Computed values

brownmillerite-type Sr$_{2}$In$_{2}$O$_{5}$, +0.8% axial strain in the [100] direction / r²SCAN / E$_{strain}$ 0.332 meV atom⁻¹ / uniaxial normal stress (compression negative) 0.847 GPa
CuPt-ordered GaAs$_{0.5}$Sb$_{0.5}$ / GGA-PBEsol / average DOS within approximately ±0.2 eV of the Fermi level 0.028 states/eV per atom
tetragonal HfZr$_{2}$Al [I4/mmm] / r²SCAN / phonon-limited basal-plane resistivity at 300 K 31.38 μΩ·cm / c-axis electron-phonon resistivity at 300 K 101.6 μΩ·cm / electron-phonon coupling strength λ 0.532 / average distance an electron travels between collisions at 300 K 3.713 nm
orthorhombic SiS$_{2}$ [Pna2$_{1}$] / HSE / calculated minimum direct energy gap 4.307 eV
AuCuGa2O4 [P-6m2] / MACE-MPA-0 (machine-learned potential) (remark: without LO-TO splitting) / highest optical phonon frequency at Γ 638 cm⁻¹
trigonal K₄SeSO₆ [P3m1] / DFT-LDA / cell volume per atom 17 A^3/atom
trigonal SrMgAu$_{2}$In$_{2}$ [P-3m1] / GGA-PBEsol / formation enthalpy -0.5 eV atom⁻¹
tetragonal WPtCu [P4/nmm], under biaxial strain of +2% in the (110) plane / r²SCAN / cell volume per atom 14 A^3/atom